Simulation summary

Compound	Space group	Case	Method	Remark	Result
L12 NbRu<sub>3</sub>	Pm-3m, no. 221	under uniaxial strain of +2.4% in the [110] direction, other dimensions fixed	DFT-PBEsol	doubtful	energy relative to the unstrained cell 11.08 meV/atom
TiPdAu	I4mm	-2% uniaxial strain along [110]	SevenNet-l3i5 (machine-learned potential)	-	energy relative to the unstrained cell 3.180 meV/atom; uniaxial stress, positive in tension -3.167 GPa